Computed values

- HfSSe (P3m1), -1.2% biaxial strain parallel to (0001): PBE+D3(BJ) volume 22.4 Å³ per atom
- cubic lead hafnate: TPSS shear modulus (Hill average) 91.64 GPa, Young's modulus (Hill average) 234.1 GPa, elastic constant C11 347.8 GPa, elastic constant C12 88.83 GPa, elastic constant C44 72.50 GPa
- SnBi2S2Te2 (I-4m2): PET-MAD-S 1.6 (machine-learned potential) volume 29.8 Å³ per atom
- In4Al4P4Sb3As (R3m), +0.5% biaxial strain in the (0001) plane: PET-MAD-S 1.6 (machine-learned potential) volume 26.8 Å³ per atom
- ordered MoS0.75Se0.5Te0.75 (Pm), +3% biaxial strain parallel to (001): HSE06@PBE (remark: doubtful: the step to a band edge, which was taken from another method's bands, may not hold here) calculated band gap 0.82 eV
- willemite-II Si3N4 (I-43d): PBE+D3(BJ) (remark: doubtful: it includes the strain energy of another functional's geometry) energy relative to the P31c structure 54.09 meV/atom
- BaHoCo4O7 (Cmc21): PBE+U volume 14.0 Å³ per atom
- ScFe2VO6 (Cmc21): PBE+U energy of formation -2.40 eV per atom
- ordered ZnS0.8Se0.2 (I-4m2): DFT-PBEsol energy of formation -0.79 eV per atom
- NiAuSn8 (C222): PW91 energy of formation -0.04 eV per atom
- pyrargyrite silver thioantimonite, -1.2% biaxial strain parallel to (0001): PET-OMat-S+D3(BJ) (machine-learned potential) energy relative to the unstrained cell 0.449 meV/atom, mean in-plane stress, positive in tension -0.244 GPa
- Mo3ReS5Se3 (Pm), -1.5% biaxial strain parallel to (001): r2SCAN+rVV10 calculated band gap 0.00 eV
- Ba2PbHf3O9 (P4/mmm), +0.75% biaxial strain parallel to (110): DFT-PBE (remark: doubtful) hole mass (harmonic mean over directions) 1.671 m_e
- LiBaH3 (Pm-3m): DFT-PBEsol energy of formation -0.57 eV per atom
- MnIrNiIn (F-43m): PET-OMat-S (machine-learned potential) volume 15.0 Å³ per atom
- La2BiAl3O9 (P-3m1): WC (remark: doubtful) hole mass (harmonic mean over directions) 1.317 m_e